an adlayer of atomic F on Cu(111) (0.9 nm² cell) was studied in RPBE//rev-vdW-DF2, where its mean formation energy per adsorbate (1.1 per nm², against F2(g)) equals -2.52 eV, its mean formation energy per adsorbate (4.4 per nm², against F2(g)) equals -2.53 eV, its mean formation energy per adsorbate (6.7 per nm², against F2(g)) equals -2.49 eV, its mean formation energy per adsorbate (8.9 per nm², against F2(g)) equals -2.44 eV, its mean formation energy per adsorbate (11.1 per nm², against F2(g)) equals -2.29 eV and its mean formation energy per adsorbate (13.3 per nm², against F2(g)) equals -2.11 eV.